Computed values

According to r2SCAN+D3(BJ), ordered Na1.5Li0.5BF5 [C2/m, no. 12] (remark: doubtful: it includes the strain energy of another functional's geometry) has an energy of mixing from Li2BF5 and Na2BF5 in the I41/amd structure of -1.313 meV/atom.
At the DFT-PBEsol level, NaLiBF5 [C2/c] (remark: doubtful: the cell and its end members may not have kept one structure) shows an energy of mixing from Li2BF5 and Na2BF5 in the I41/amd structure of -1.111 meV/atom.
At the r2SCAN+D3(BJ) level, NaLi3B2F10 [C2/m] (remark: doubtful: it includes the strain energy of another functional's geometry) shows an energy of mixing from Li2BF5 and Na2BF5 in the I41/amd structure of 4.425 meV/atom.